Computed values

Calculations on CrCu3 in Pmmn, orthorhombic ((001)-plane biaxial strain: +2%) with PBEsol+DMFT yield a maximum PM-phase persistent d-shell moment of 4.011 μB and a maximum short-time (τ = 0) d-shell moment of 4.143 μB.
With DFT (PBEsol), we obtain for Pt3AgSi6 in R-3m, rhombohedral a volume per atom of 16 Å^3/atom.
Calculations on Nb2Cu3Ir in P6_3/mmc, hexagonal with MACE-MPA-0 (machine-learned potential) yield a lowest optical phonon frequency at Γ (imaginary shown as negative) of 32.30 cm^-1.
With DFT-LDA, we obtain for YCoGa5 in P4/mmm, tetragonal a volume per atom of 16 Å^3/atom.
Calculations on lutetium iodide in P6_3/m, hexagonal (shear strain of +5.4% between the [0001] and [11-20] directions) with PBEsol+D3(BJ) yield a theoretical band gap Eg of 2.3 eV. Experiment gives unstrained LuI3 (R-3) a band gap of 4.2 eV.
Calculations on Cu3AgIn5 in I-4m2 with vdW-DF2 yield a density of electronic states g(E) within roughly 0.2 eV on either side of the Fermi level of 0.333 states/eV per atom.
With PBEsol+D3, we obtain for SrAsH in R3m, rhombohedral ((0001)-plane biaxial strain: -1.5%) a volume per atom of 21 Å^3/atom.
With r2SCAN+D3(BJ), we obtain for VSn2TaTe7Se in Pm a minimum first-shell coordination distance d_min of Ta of 2.745 Å and a longest Ta–neighbour distance in the first coordination sphere of 2.809 Å.
Calculations on CaGeSe2 in Fd-3m, cubic with WC yield a median optical transition energy of 3.747 eV and a mh* (harmonic average over directions) of 1.001 m0.
With hybrid DFT (HSE06), we obtain for Hf2N2Se in P6_3/mmc, hexagonal ((0001)-plane biaxial strain: -1.6%) a theoretical Eg (direct) of 2.979 eV.
With vdW-DF-cx, we obtain for vanadium monoboride in Pnma, orthorhombic a density of electronic states g(E) within roughly 0.2 eV on either side of the Fermi level of 0.262 states/eV per atom.
With LAK, we obtain for LaAlSiO5 in C2/c, monoclinic an onset of the high-absorption region (α ≥ 10/μm) of 6.189 eV, a reflectance at 589 nm of 8.700 %, a 589 nm refractive index of 1.837, an imaginary refractive index (589 nm) of 0.000, a 193 nm refractive index of 2.261 and an imaginary refractive index (193 nm) of 0.202.